{"formula": "gaseous BH3(OMe2)", "case": "name: (dimethyl ether)trihydridoboron", "xc": "ωB97M-V//ωB97X-D3(BJ)", "remark": "not checked against measurements", "vertical ionization energy [eV]": 10.48, "IP_ad [eV]": 8.91}